Relaxed structures from a DFT study of (CH3)2NNH2 adsorbed on Mo(110) precovered with 1.7 PhEt per nm²

They can include metastable forms and reference structures, such as a clean host or a free molecule. Learned potentials proposed many of the starting structures, and made any amorphous part.

A slab (C26H38Mo100N2), relaxed in rev-vdW-DF2 with the first 50 atoms held:
166
Lattice="13.6343 0 0 -4.5448 12.8545 0 0 0 25" pbc="T T F"
Mo 0 0 6
Mo 2.727 0 6
Mo 5.454 0 6
Mo 8.181 0 6
Mo 10.907 0 6
Mo -0.909 2.571 6
Mo 1.818 2.571 6
Mo 4.545 2.571 6
Mo 7.272 2.571 6
Mo 9.998 2.571 6
Mo -1.818 5.142 6
Mo 0.909 5.142 6
Mo 3.636 5.142 6
Mo 6.363 5.142 6
Mo 9.089 5.142 6
Mo -2.727 7.713 6
Mo 0 7.713 6
Mo 2.727 7.713 6
Mo 5.454 7.713 6
Mo 8.181 7.713 6
Mo -3.636 10.284 6
Mo -0.909 10.284 6
Mo 1.818 10.284 6
Mo 4.545 10.284 6
Mo 7.272 10.284 6
Mo 0.909 1.286 8.226
Mo 3.636 1.286 8.226
Mo 6.363 1.286 8.226
Mo 9.089 1.286 8.226
Mo 11.816 1.286 8.226
Mo 0 3.856 8.226
Mo 2.727 3.856 8.226
Mo 5.454 3.856 8.226
Mo 8.181 3.856 8.226
Mo 10.907 3.856 8.226
Mo -0.909 6.427 8.226
Mo 1.818 6.427 8.226
Mo 4.545 6.427 8.226
Mo 7.272 6.427 8.226
Mo 9.999 6.427 8.226
Mo -1.818 8.998 8.226
Mo 0.909 8.998 8.226
Mo 3.636 8.998 8.226
Mo 6.363 8.998 8.226
Mo 9.089 8.998 8.226
Mo -2.727 11.569 8.226
Mo 0 11.569 8.226
Mo 2.727 11.569 8.226
Mo 5.454 11.569 8.226
Mo 8.181 11.569 8.226
Mo 1.816 2.579 10.438
Mo 7.272 2.571 10.437
Mo 3.632 5.149 10.428
Mo 9.094 5.141 10.428
Mo 5.444 7.715 10.439
Mo 10.895 7.71 10.444
Mo 7.281 10.298 10.443
Mo 9.078 12.843 10.442
Mo 0.912 12.852 10.43
Mo 2.716 0.01 10.459
Mo 8.161 0.005 10.46
Mo 10.878 0.018 10.491
Mo -0.9 2.546 10.46
Mo 4.54 2.58 10.471
Mo 9.986 2.587 10.455
Mo -1.802 5.122 10.471
Mo 0.928 5.141 10.457
Mo 6.354 5.145 10.472
Mo -0.023 7.726 10.46
Mo 2.724 7.703 10.471
Mo 8.168 7.717 10.462
Mo -3.618 10.27 10.47
Mo -0.895 10.277 10.46
Mo 1.849 10.277 10.475
Mo 4.568 10.283 10.465
Mo -0.946 6.425 12.537
Mo -0.011 11.609 12.549
Mo 3.64 1.235 12.588
Mo 11.822 1.287 12.585
Mo 5.423 3.875 12.567
Mo 10.885 3.852 12.576
Mo 1.785 6.433 12.559
Mo 7.324 6.428 12.581
Mo 9.972 6.436 12.576
Mo 9.135 8.985 12.599
Mo -2.702 11.542 12.586
Mo 2.724 11.599 12.588
Mo 5.461 11.556 12.589
Mo 8.207 11.555 12.563
Mo 0.91 1.29 12.699
Mo 6.363 1.306 12.693
Mo -0.022 3.878 12.741
Mo 2.708 3.854 12.675
Mo 8.174 3.851 12.69
Mo 4.546 6.456 12.685
Mo -1.853 9.02 12.736
Mo 0.899 8.98 12.653
Mo 6.374 8.999 12.69
Mo 9.104 1.272 12.772
Mo 3.596 9.018 12.751
C 2.41 1.968 14.612
C 6.571 3.047 14.644
C 6.21 7.309 14.598
C 7.603 0.802 14.802
C -0.027 2.271 14.799
C 9.034 2.836 14.815
C 5.201 9.546 14.786
H 3.265 1.311 14.888
C 1.097 1.367 14.878
C 8.955 1.371 14.934
C 6.415 1.616 14.874
C 2.626 3.4 14.863
C 0.127 3.716 14.922
H 5.691 3.667 14.904
C 7.867 3.678 14.871
C 1.476 4.252 14.888
H -0.55 6.739 14.905
C 4.917 6.671 14.872
H 7.098 6.691 14.863
C 3.76 7.515 14.903
C 6.401 8.743 14.864
C 3.866 8.961 14.927
N 0.335 9.141 14.867
N -1.083 8.782 15.032
H 0.409 10.162 15.003
H 12.639 1.867 15.123
H 5.295 10.588 15.122
H 2.961 12.612 15.14
H 9.979 3.279 15.162
H 1.604 5.277 15.249
H 2.823 7.08 15.267
H 8.491 8.711 15.346
H -2.852 12.216 15.3
H 5.524 1.228 15.371
H 3.534 3.723 15.377
H -0.658 4.284 15.427
H 7.928 4.644 15.377
H 4.886 5.706 15.382
H 3.109 9.541 15.465
H 7.716 10.291 15.549
H 9.062 12.526 15.543
H -2.182 7.083 15.588
C -1.136 7.41 15.567
H 0.9 8.678 15.601
H -1.592 10.729 15.633
C 0.978 0.107 15.698
H 10.935 1.044 15.704
C 7.565 9.207 15.709
H 5.375 12.465 15.698
C 9.907 0.695 15.9
H -2.798 9.476 16.026
C -1.723 9.702 15.996
H -0.698 7.374 16.587
H -1.278 9.584 17.003
C 1.233 0.336 17.194
C 7.368 8.914 17.203
H 2.245 0.736 17.366
C 9.54 0.949 17.368
H 7.25 7.834 17.381
H 8.529 0.574 17.592
H 0.513 1.059 17.607
H 9.554 2.026 17.596
H 6.467 9.418 17.584
H 8.229 9.265 17.794
H -3.41 12.251 17.762
H 10.248 0.447 18.046

A slab (C26H38Mo100N2), relaxed in rev-vdW-DF2 with the first 50 atoms held:
166
Lattice="13.6343 0 0 -4.5448 12.8545 0 0 0 25" pbc="T T F"
Mo 0 0 6
Mo 2.727 0 6
Mo 5.454 0 6
Mo 8.181 0 6
Mo 10.907 0 6
Mo -0.909 2.571 6
Mo 1.818 2.571 6
Mo 4.545 2.571 6
Mo 7.272 2.571 6
Mo 9.998 2.571 6
Mo -1.818 5.142 6
Mo 0.909 5.142 6
Mo 3.636 5.142 6
Mo 6.363 5.142 6
Mo 9.089 5.142 6
Mo -2.727 7.713 6
Mo 0 7.713 6
Mo 2.727 7.713 6
Mo 5.454 7.713 6
Mo 8.181 7.713 6
Mo -3.636 10.284 6
Mo -0.909 10.284 6
Mo 1.818 10.284 6
Mo 4.545 10.284 6
Mo 7.272 10.284 6
Mo 0.909 1.286 8.226
Mo 3.636 1.286 8.226
Mo 6.363 1.286 8.226
Mo 9.089 1.286 8.226
Mo 11.816 1.286 8.226
Mo 0 3.856 8.226
Mo 2.727 3.856 8.226
Mo 5.454 3.856 8.226
Mo 8.181 3.856 8.226
Mo 10.907 3.856 8.226
Mo -0.909 6.427 8.226
Mo 1.818 6.427 8.226
Mo 4.545 6.427 8.226
Mo 7.272 6.427 8.226
Mo 9.999 6.427 8.226
Mo -1.818 8.998 8.226
Mo 0.909 8.998 8.226
Mo 3.636 8.998 8.226
Mo 6.363 8.998 8.226
Mo 9.089 8.998 8.226
Mo -2.727 11.569 8.226
Mo 0 11.569 8.226
Mo 2.727 11.569 8.226
Mo 5.454 11.569 8.226
Mo 8.181 11.569 8.226
Mo 1.816 2.578 10.438
Mo 7.272 2.571 10.437
Mo 3.632 5.148 10.428
Mo 9.094 5.141 10.428
Mo 5.443 7.715 10.439
Mo 10.895 7.71 10.444
Mo 7.281 10.298 10.443
Mo 9.078 12.843 10.442
Mo 0.912 12.852 10.43
Mo 2.716 0.01 10.459
Mo 8.161 0.005 10.46
Mo 10.879 0.018 10.492
Mo -0.9 2.546 10.46
Mo 4.54 2.579 10.471
Mo 9.986 2.587 10.456
Mo -1.802 5.121 10.471
Mo 0.928 5.141 10.457
Mo 6.354 5.145 10.472
Mo -0.023 7.726 10.46
Mo 2.724 7.704 10.471
Mo 8.168 7.717 10.462
Mo -3.618 10.27 10.47
Mo -0.895 10.277 10.46
Mo 1.849 10.277 10.475
Mo 4.568 10.283 10.465
Mo -0.947 6.425 12.537
Mo -0.012 11.61 12.549
Mo 3.642 1.237 12.588
Mo 11.823 1.286 12.585
Mo 5.425 3.878 12.567
Mo 10.885 3.851 12.576
Mo 1.786 6.433 12.559
Mo 7.325 6.43 12.581
Mo 9.972 6.436 12.576
Mo 9.135 8.986 12.599
Mo -2.701 11.544 12.587
Mo 2.724 11.599 12.587
Mo 5.46 11.557 12.59
Mo 8.207 11.555 12.563
Mo 0.91 1.29 12.7
Mo 6.364 1.305 12.692
Mo -0.023 3.878 12.741
Mo 2.709 3.854 12.676
Mo 8.172 3.851 12.691
Mo 4.546 6.456 12.684
Mo -1.853 9.019 12.736
Mo 0.9 8.98 12.653
Mo 6.374 8.999 12.69
Mo 9.104 1.271 12.772
Mo 3.596 9.018 12.751
C 2.417 1.981 14.61
C 6.581 3.061 14.644
C 6.216 7.317 14.598
C 7.605 0.812 14.806
C -0.021 2.278 14.799
C 9.043 2.841 14.811
C 5.203 9.552 14.784
H 3.274 1.326 14.886
C 1.105 1.376 14.878
C 8.96 1.376 14.934
C 6.42 1.63 14.873
C 2.63 3.413 14.865
C 0.13 3.724 14.922
H 5.703 3.684 14.904
C 7.879 3.687 14.873
C 1.478 4.262 14.887
H -0.525 6.737 14.893
C 4.923 6.677 14.871
H 7.104 6.7 14.864
C 3.765 7.519 14.905
C 6.404 8.751 14.865
C 3.869 8.965 14.927
N 0.331 9.147 14.868
N -1.083 8.772 15.03
H 0.393 10.169 14.997
H 12.647 1.872 15.127
H 5.296 10.595 15.119
H 2.96 12.624 15.147
H 9.991 3.282 15.155
H 1.604 5.288 15.247
H 2.829 7.083 15.27
H 8.496 8.723 15.342
H -2.826 12.237 15.327
H 5.528 1.247 15.373
H 3.539 3.738 15.376
H -0.656 4.289 15.428
H 7.944 4.654 15.375
H 4.894 5.713 15.384
H 3.111 9.544 15.463
H 7.717 10.302 15.545
H -2.163 7.058 15.578
C -1.12 7.397 15.558
H 0.899 8.695 15.606
H -1.617 10.71 15.64
H 9.083 12.532 15.557
C 0.994 0.124 15.712
H 10.942 1.034 15.693
C 7.569 9.218 15.706
H 5.366 12.467 15.707
C 9.911 0.699 15.899
H -2.806 9.44 16.027
C -1.734 9.679 15.999
H -0.681 7.36 16.577
H -1.287 9.563 17.005
C 1.238 0.376 17.206
C 7.376 8.925 17.201
H 2.244 0.789 17.378
C 9.556 0.968 17.367
H 7.26 7.845 17.38
H 8.542 0.609 17.599
H 0.508 1.097 17.605
H 9.585 2.047 17.587
H 6.474 9.428 17.583
H 8.237 9.278 17.79
H -3.399 12.298 17.787
H 10.261 0.463 18.045

A slab (C26H38Mo100N2), relaxed in rev-vdW-DF2 with the first 50 atoms held:
166
Lattice="13.6343 0 0 -4.5448 12.8545 0 0 0 25" pbc="T T F"
Mo 0 0 6
Mo 2.727 0 6
Mo 5.454 0 6
Mo 8.181 0 6
Mo 10.907 0 6
Mo -0.909 2.571 6
Mo 1.818 2.571 6
Mo 4.545 2.571 6
Mo 7.272 2.571 6
Mo 9.998 2.571 6
Mo -1.818 5.142 6
Mo 0.909 5.142 6
Mo 3.636 5.142 6
Mo 6.363 5.142 6
Mo 9.089 5.142 6
Mo -2.727 7.713 6
Mo 0 7.713 6
Mo 2.727 7.713 6
Mo 5.454 7.713 6
Mo 8.181 7.713 6
Mo -3.636 10.284 6
Mo -0.909 10.284 6
Mo 1.818 10.284 6
Mo 4.545 10.284 6
Mo 7.272 10.284 6
Mo 0.909 1.286 8.226
Mo 3.636 1.286 8.226
Mo 6.363 1.286 8.226
Mo 9.089 1.286 8.226
Mo 11.816 1.286 8.226
Mo 0 3.856 8.226
Mo 2.727 3.856 8.226
Mo 5.454 3.856 8.226
Mo 8.181 3.856 8.226
Mo 10.907 3.856 8.226
Mo -0.909 6.427 8.226
Mo 1.818 6.427 8.226
Mo 4.545 6.427 8.226
Mo 7.272 6.427 8.226
Mo 9.999 6.427 8.226
Mo -1.818 8.998 8.226
Mo 0.909 8.998 8.226
Mo 3.636 8.998 8.226
Mo 6.363 8.998 8.226
Mo 9.089 8.998 8.226
Mo -2.727 11.569 8.226
Mo 0 11.569 8.226
Mo 2.727 11.569 8.226
Mo 5.454 11.569 8.226
Mo 8.181 11.569 8.226
Mo 8.171 0.003 10.436
Mo 1.813 2.578 10.43
Mo 7.29 2.566 10.438
Mo 9.997 2.587 10.44
Mo 9.072 5.147 10.449
Mo 3.638 5.153 10.427
Mo 5.449 7.722 10.438
Mo 10.899 7.71 10.437
Mo 1.831 10.276 10.448
Mo 7.275 10.287 10.449
Mo 0.924 12.837 10.442
Mo 9.074 12.844 10.445
Mo 2.71 0.012 10.452
Mo 10.893 0.013 10.478
Mo 12.731 2.549 10.462
Mo 4.553 2.574 10.471
Mo -1.81 5.129 10.463
Mo 0.924 5.14 10.456
Mo 6.341 5.146 10.463
Mo -0.025 7.731 10.455
Mo 2.719 7.708 10.476
Mo 8.165 7.72 10.464
Mo -3.618 10.271 10.472
Mo -0.893 10.282 10.475
Mo 4.546 10.287 10.489
Mo 5.444 3.839 12.543
Mo -0.954 6.427 12.545
Mo 1.751 6.425 12.549
Mo -0.022 11.615 12.547
Mo 3.626 1.253 12.573
Mo 11.81 1.315 12.585
Mo 8.17 3.857 12.593
Mo 10.884 3.862 12.57
Mo 7.287 6.416 12.649
Mo 9.979 6.426 12.581
Mo 9.153 8.987 12.576
Mo -2.712 11.555 12.583
Mo 5.495 11.581 12.575
Mo 8.193 11.578 12.575
Mo 0.91 1.302 12.713
Mo 6.326 1.328 12.727
Mo 9.086 1.29 12.694
Mo -0.026 3.869 12.743
Mo 2.703 3.865 12.654
Mo 4.532 6.417 12.695
Mo -1.853 9.018 12.732
Mo 0.919 8.969 12.661
Mo 3.614 8.997 12.657
Mo 6.383 9.004 12.741
Mo 2.716 11.619 12.709
C 2.453 2.006 14.599
C 4.281 12.476 14.581
C 7.872 1.894 14.731
C 0.027 2.348 14.823
C 2.695 3.434 14.843
C 6.014 6.341 14.777
C 6.889 7.506 14.771
C 4.045 7.832 14.759
C 4.924 9.003 14.763
C 9.055 1.053 14.851
H 3.308 1.342 14.866
C 6.525 1.336 14.906
C 1.137 1.422 14.884
C 0.206 3.79 14.927
C 1.563 4.31 14.866
C 4.592 6.507 14.914
H -0.489 6.749 14.879
C 6.359 8.846 14.945
N 0.304 9.171 14.874
C 2.976 11.872 14.889
H 5.158 11.853 14.863
C 1.845 12.751 14.913
N -1.104 8.766 15.025
H 0.326 10.195 14.988
H 7.992 2.939 15.065
H 6.437 5.391 15.118
H 7.916 7.36 15.124
H 3.019 7.968 15.12
H 12.696 1.967 15.171
H 1.712 5.341 15.212
H 4.512 9.92 15.183
H 3.632 3.735 15.316
H 0.885 12.359 15.272
H 5.766 1.935 15.417
H -0.567 4.371 15.436
H 4.007 5.743 15.425
H 2.915 10.925 15.432
H -2.792 12.301 15.394
H 11.062 0.851 15.537
C -1.11 7.386 15.544
H -2.143 7.018 15.553
H 0.868 8.755 15.637
H 8.197 9.711 15.611
H -1.706 10.683 15.636
H 6.851 10.843 15.588
H 9.113 12.589 15.596
H 10.411 2.501 15.673
C 1.018 0.192 15.751
C 10.159 1.433 15.807
C 7.118 9.801 15.841
H -2.845 9.371 16.028
C -1.782 9.649 15.997
H -0.678 7.354 16.566
H -1.328 9.549 17.002
C 1.243 0.486 17.241
C 9.794 1.151 17.271
C 6.867 9.541 17.332
H 9.567 0.083 17.419
H 2.243 0.914 17.413
H 0.5 1.209 17.613
H 8.906 1.728 17.573
H 7.161 8.517 17.609
H 5.801 9.661 17.577
H -3.391 12.423 17.845
H 10.623 1.419 17.945
H 7.439 10.245 17.957

A slab (C26H38Mo100N2), relaxed in rev-vdW-DF2 with the first 50 atoms held:
166
Lattice="13.6343 0 0 -4.5448 12.8545 0 0 0 25" pbc="T T F"
Mo 0 0 6
Mo 2.727 0 6
Mo 5.454 0 6
Mo 8.181 0 6
Mo 10.907 0 6
Mo -0.909 2.571 6
Mo 1.818 2.571 6
Mo 4.545 2.571 6
Mo 7.272 2.571 6
Mo 9.998 2.571 6
Mo -1.818 5.142 6
Mo 0.909 5.142 6
Mo 3.636 5.142 6
Mo 6.363 5.142 6
Mo 9.089 5.142 6
Mo -2.727 7.713 6
Mo 0 7.713 6
Mo 2.727 7.713 6
Mo 5.454 7.713 6
Mo 8.181 7.713 6
Mo -3.636 10.284 6
Mo -0.909 10.284 6
Mo 1.818 10.284 6
Mo 4.545 10.284 6
Mo 7.272 10.284 6
Mo 0.909 1.286 8.226
Mo 3.636 1.286 8.226
Mo 6.363 1.286 8.226
Mo 9.089 1.286 8.226
Mo 11.816 1.286 8.226
Mo 0 3.856 8.226
Mo 2.727 3.856 8.226
Mo 5.454 3.856 8.226
Mo 8.181 3.856 8.226
Mo 10.907 3.856 8.226
Mo -0.909 6.427 8.226
Mo 1.818 6.427 8.226
Mo 4.545 6.427 8.226
Mo 7.272 6.427 8.226
Mo 9.999 6.427 8.226
Mo -1.818 8.998 8.226
Mo 0.909 8.998 8.226
Mo 3.636 8.998 8.226
Mo 6.363 8.998 8.226
Mo 9.089 8.998 8.226
Mo -2.727 11.569 8.226
Mo 0 11.569 8.226
Mo 2.727 11.569 8.226
Mo 5.454 11.569 8.226
Mo 8.181 11.569 8.226
Mo 5.448 -0.001 10.432
Mo 7.263 2.567 10.438
Mo 0.906 5.155 10.443
Mo 9.097 5.159 10.438
Mo 2.727 7.709 10.428
Mo 10.899 7.699 10.441
Mo -0.913 10.293 10.44
Mo 4.543 10.285 10.44
Mo 6.364 12.851 10.436
Mo 2.735 0.006 10.47
Mo 8.173 -0.001 10.483
Mo -0.899 2.558 10.461
Mo 1.797 2.588 10.46
Mo 4.551 2.552 10.455
Mo 9.983 2.577 10.46
Mo -1.797 5.128 10.468
Mo 3.658 5.133 10.468
Mo 6.387 5.142 10.457
Mo -0.007 7.725 10.463
Mo 5.432 7.718 10.454
Mo 8.156 7.732 10.482
Mo -3.626 10.262 10.463
Mo 1.816 10.293 10.48
Mo 7.26 10.305 10.456
Mo -4.529 12.827 10.476
Mo 2.713 3.892 12.536
Mo 3.619 1.313 12.557
Mo 9.138 1.304 12.599
Mo 11.771 1.278 12.552
Mo 10.945 3.841 12.584
Mo -0.881 6.388 12.598
Mo 1.799 6.448 12.577
Mo 7.273 6.416 12.584
Mo 10.023 6.408 12.558
Mo 4.534 6.45 12.569
Mo 0.926 8.947 12.587
Mo 9.112 8.989 12.583
Mo 2.704 11.589 12.584
Mo 8.149 11.56 12.589
Mo 0.921 1.299 12.651
Mo 6.357 1.314 12.678
Mo -0.033 3.879 12.739
Mo 5.417 3.872 12.733
Mo 8.177 3.867 12.688
Mo -1.813 8.985 12.692
Mo 3.635 9.001 12.703
Mo 6.395 8.984 12.725
Mo -2.76 11.598 12.748
Mo -0.031 11.56 12.686
Mo 5.432 11.569 12.742
C 8.051 2.286 14.583
C -0.3 9.686 14.6
C 3.913 10.719 14.617
C 6.37 10.47 14.73
H 8.965 1.71 14.846
C 6.957 4.483 14.771
C -2.749 9.893 14.781
C 6.78 1.597 14.857
N 0.58 1.768 14.867
C 5.595 2.398 14.901
H 2.547 3.405 14.912
C 8.184 3.722 14.861
C 5.647 3.848 14.915
C 4.894 8.458 14.86
C -1.589 9.029 14.866
C 6.237 9.017 14.891
H 0.578 9.054 14.867
C 3.73 9.29 14.891
C -0.126 11.119 14.872
C -2.636 11.347 14.925
H 3.043 11.348 14.909
C 5.218 11.361 14.895
C -1.307 11.928 14.907
H -0.356 1.355 15.004
N 0.443 3.224 15.035
H 7.016 5.537 15.091
H 9.929 9.456 15.112
H 7.332 10.883 15.081
H 4.785 7.416 15.191
H 3.336 0.102 15.271
H 4.675 1.936 15.273
H 10.28 3.841 15.254
H -0.861 7.066 15.335
H 6.787 0.636 15.378
H 4.85 4.401 15.417
H 7.027 8.466 15.408
H 2.822 8.929 15.377
H 0.775 11.468 15.383
H 11.025 7.272 15.545
H -3.436 11.87 15.46
H 1.207 1.39 15.599
H 12.072 3.048 15.632
C 1.718 3.731 15.574
H 1.677 4.826 15.598
H 9.398 5.339 15.559
C 9.339 4.241 15.679
C -1.636 7.773 15.704
H 10.74 0.165 15.858
H 8.972 0.186 15.976
C -0.64 3.516 15.998
H -0.788 4.604 16.029
C 5.306 12.378 16.013
H 1.897 3.328 16.593
H -0.381 3.134 17.005
C 9.238 3.868 17.165
C -1.419 8.048 17.198
H 9.228 2.775 17.297
H -0.439 8.518 17.374
C 5.363 11.715 17.397
H 6.254 11.076 17.495
H 8.313 4.268 17.607
H -2.192 8.728 17.587
H 4.479 11.079 17.562
H 10.09 4.274 17.735
H -1.46 7.116 17.784
H 5.393 12.47 18.197

A slab (C24H30Mo100), relaxed in rev-vdW-DF2 with the first 50 atoms held:
154
Lattice="13.6343 0 0 -4.5448 12.8545 0 0 0 25" pbc="T T F"
Mo 0 0 6
Mo 2.727 0 6
Mo 5.454 0 6
Mo 8.181 0 6
Mo 10.907 0 6
Mo -0.909 2.571 6
Mo 1.818 2.571 6
Mo 4.545 2.571 6
Mo 7.272 2.571 6
Mo 9.998 2.571 6
Mo -1.818 5.142 6
Mo 0.909 5.142 6
Mo 3.636 5.142 6
Mo 6.363 5.142 6
Mo 9.089 5.142 6
Mo -2.727 7.713 6
Mo 0 7.713 6
Mo 2.727 7.713 6
Mo 5.454 7.713 6
Mo 8.181 7.713 6
Mo -3.636 10.284 6
Mo -0.909 10.284 6
Mo 1.818 10.284 6
Mo 4.545 10.284 6
Mo 7.272 10.284 6
Mo 0.909 1.286 8.226
Mo 3.636 1.286 8.226
Mo 6.363 1.286 8.226
Mo 9.089 1.286 8.226
Mo 11.816 1.286 8.226
Mo 0 3.856 8.226
Mo 2.727 3.856 8.226
Mo 5.454 3.856 8.226
Mo 8.181 3.856 8.226
Mo 10.907 3.856 8.226
Mo -0.909 6.427 8.226
Mo 1.818 6.427 8.226
Mo 4.545 6.427 8.226
Mo 7.272 6.427 8.226
Mo 9.999 6.427 8.226
Mo -1.818 8.998 8.226
Mo 0.909 8.998 8.226
Mo 3.636 8.998 8.226
Mo 6.363 8.998 8.226
Mo 9.089 8.998 8.226
Mo -2.727 11.569 8.226
Mo 0 11.569 8.226
Mo 2.727 11.569 8.226
Mo 5.454 11.569 8.226
Mo 8.181 11.569 8.226
Mo 1.815 2.579 10.437
Mo 7.272 2.571 10.438
Mo 3.627 5.148 10.43
Mo 9.097 5.138 10.428
Mo 5.446 7.713 10.437
Mo 10.902 7.706 10.445
Mo -0.904 10.291 10.445
Mo 7.277 10.298 10.44
Mo 0.915 12.849 10.428
Mo 9.078 12.845 10.44
Mo 2.72 0.007 10.463
Mo 8.161 0.006 10.455
Mo 10.878 0.021 10.489
Mo -0.901 2.55 10.46
Mo 4.54 2.577 10.471
Mo 9.986 2.587 10.455
Mo -1.802 5.122 10.476
Mo 0.925 5.145 10.468
Mo 6.356 5.144 10.472
Mo -0.011 7.721 10.454
Mo 2.729 7.697 10.468
Mo 8.172 7.716 10.464
Mo -3.629 10.278 10.465
Mo 1.842 10.275 10.476
Mo 4.566 10.283 10.46
Mo 3.658 1.228 12.577
Mo 11.826 1.285 12.585
Mo 5.423 3.876 12.565
Mo 10.894 3.858 12.576
Mo 7.332 6.422 12.577
Mo 9.991 6.446 12.588
Mo -0.943 6.462 12.585
Mo 1.779 6.454 12.578
Mo -1.817 8.997 12.624
Mo 0.865 9.019 12.585
Mo 9.118 8.994 12.591
Mo -2.715 11.542 12.591
Mo -0.02 11.569 12.587
Mo 2.721 11.581 12.577
Mo 5.458 11.56 12.585
Mo 8.199 11.556 12.562
Mo 0.912 1.285 12.684
Mo 6.368 1.297 12.689
Mo 2.705 3.847 12.679
Mo 8.173 3.846 12.69
Mo -0.025 3.889 12.746
Mo 4.546 6.45 12.679
Mo 3.597 9.011 12.746
Mo 6.363 8.995 12.684
Mo 9.106 1.274 12.771
C 2.445 1.995 14.588
C 6.579 3.051 14.641
C 6.199 7.303 14.586
C 7.606 0.804 14.814
C 0.005 2.218 14.806
C 9.039 2.835 14.823
H 7.09 6.688 14.849
C 5.181 9.531 14.81
C 1.154 1.346 14.862
H 3.32 1.358 14.852
C 8.958 1.371 14.936
C 6.421 1.62 14.873
C 2.624 3.426 14.866
C 0.124 3.666 14.93
H 5.7 3.672 14.901
C 7.875 3.679 14.873
C 1.45 4.243 14.909
C 4.909 6.66 14.866
C 3.749 7.497 14.908
C 6.385 8.736 14.862
C 3.854 8.939 14.931
H 12.686 1.787 15.139
H 5.272 10.573 15.147
H 9.985 3.278 15.169
H 2.96 12.618 15.158
H 1.54 5.271 15.272
H 2.809 7.071 15.27
H 8.493 8.725 15.302
H -2.682 12.216 15.305
H 5.53 1.234 15.371
H 3.526 3.768 15.378
H -0.682 4.227 15.408
H 7.939 4.647 15.373
H 4.886 5.695 15.376
H 3.057 9.513 15.409
H 7.7 10.293 15.525
H 9.208 12.442 15.515
C 1.098 0.075 15.678
H 10.944 1.051 15.69
C 7.566 9.206 15.68
H 5.4 12.461 15.66
C 9.921 0.686 15.884
C 1.318 0.327 17.176
C 7.405 8.902 17.175
H 7.298 7.82 17.349
H 2.301 0.786 17.359
C 9.559 0.905 17.359
H 8.554 0.512 17.579
H 0.549 1.007 17.575
H 9.56 1.977 17.609
H 6.509 9.398 17.581
H 8.279 9.253 17.744
H -3.273 12.239 17.743
H 10.276 0.398 18.021
